DFT results

## gas-phase reaction ZrCp(NMe2)3 + NH3 → Zr(NH2)(NMe2)3 + CpH
transition-state theory on CCSD(T)//PBE0-D3(BJ) results
remark: not checked against measurements; the barrier from the reactants' complex may be much higher
log10 of the pseudo-first-order rate constant in s⁻¹ at 100 Pa of co-reactant and 200 °C: -12.6
log10 of the pseudo-first-order rate constant in s⁻¹ at 100 Pa of co-reactant and 300 °C: -10.0
log10 of the pseudo-first-order rate constant in s⁻¹ at 100 Pa of co-reactant and 400 °C: -8.2